DFT results

Si(100)-(2×1), with one H on each dimer atom, gain peak (mostly the rock of CH3 bonded to N) in the infrared difference spectrum (after less before, reacting groups only, field normal to the surface, 20 cm-1 line width) of the step Si-H* + Hf(NEtMe)4 → Si-Hf(NEtMe)3* + HNEtMe, 1.2 nm² cell by r2SCAN+rVV10 (remark: the product may have lower forms) -> harmonic wavenumber 1242 cm-1
α-cristobalite SiO2(101) surface with 4.9 single silanol groups per nm², band of the O-H stretch of OH bonded to Si (the higher in wavenumber of 2 such; one mode per cell) at the reacting site after the step O-H* + SiH2I2 → O-SiH2I* + HI, 1.6 nm² cell by r2SCAN+rVV10 (remark: such values missed their lab check in r2SCAN+rVV10; the product may have lower forms) -> harmonic wavenumber 3839 cm-1, anharmonic wavenumber (Morse estimate) 3654 cm-1, harmonic wavenumber with D in place of H 2796 cm-1